Simulation summary

| Formula | Symmetry | System | Method | Remark | Maximum zone-center phonon frequency (no LO-TO splitting) [1/cm] |
|---|---|---|---|---|---|
| B6P | No. 166 | at p = 3 GPa | AM05 | without LO-TO splitting | 1078 |